First-principles data

According to optPBE-vdW, Sc₂Ti₂GaGe (No. 99) (1 + 1 superlattice) (remark: doubtful: it includes the strain energy of another functional's geometry) has an E_form of -0.58 eV/atom.
At the PET-MAD-S 1.6+D3(BJ) (machine-learned potential) level, SrY₂Se₂S₂ (No. 3) (2 + 2 superlattice) shows an E_form of -2.39 eV/atom.
At the MACE-MPA-0 (machine-learned potential) level, Y₃PTe₂ (No. 164) shows an E_form of -1.50 eV/atom.
At the mBEEF level, Ta4VWMn2 (P4/mmm) (1 + 1 superlattice) (remark: doubtful: it includes the strain energy of another functional's geometry) shows an E_form of -0.07 eV/atom.